DFT-PBEsol run on bismuth oxyselenide [I4/mmm], (001) biaxial strain, ε = -0.8% finished: strain perpendicular to the (001) plane = 0.622 %
DFT-PBEsol run on CaGaN [P4/nmm], -0.8% biaxial strain in the (001) plane finished: strain perpendicular to the (001) plane = 0.304 %
DFT-PBE run on Ba2Cd2BiAsF2 [P4mm], (001) biaxial strain, ε = -1% finished: strain perpendicular to the (001) plane = 1.151 %
DFT-PBEsol run on tetrataenite (FeNi), (001) biaxial strain, ε = +2% finished: strain perpendicular to the (001) plane = -1.930 %